{"formula": "clean Cu(111)", "case": "reaction [C2H3O2]* + Hf(OiPr)4 → OiPr* + [C2H3O2]Hf(OiPr)3* (Hf(OiPr)4 = tetraisopropoxohafnium) at a full inhibitor layer of acetic acid (bound by AcOH → C2H3O2* + ½ H2; 6.7 per nm²), lateral cell area: 1.48 nm²", "xc": "r2SCAN+rVV10", "reacting Hf-O distance at the transition state (shorter of two) [Å]": 2.06, "reacting Hf-O distance at the transition state (longer of two) [Å]": 3.08, "reacting O-Cu distance at the transition state [Å]": 1.98}